DFT results

compound & symmetry & method & K$_{0}$ [GPa] \\
\hline
trigonal Sc$_{2}$HPO & P3m1 & r2SCAN+D4 & 127 \\